GeSb₂Se₂Te₂ [Imm2, #44], under 1 GPa pressure
functional: PET-MAD-S 1.6 (machine-learned potential)
volume: 29 Å³ per atom